DFT results

cubic MnZrF6, In-for-Zr substitution (InZr), 1 of 4 replaced by PBE -> net μ_spin per cell 19 μ_B, maximum local spin moment 4.872 μ_B
Sr3Ca4 [Cm] by WC -> electronic DOS in a window of about ±0.4 eV centered on the Fermi energy 1.052 states/eV per atom